Computed values

According to GGA-PBEsol, a substitutional sulfur atom in diamond-cubic Ge (tetrahedral T_d configuration in the +2 charge state, lattice fixed at experimental values) has a mean bond length d_S–Ge from the defect S to its 4 nearest Ge atoms (64-atom host supercell, 1×1×1 k-mesh) of 2.516 Å.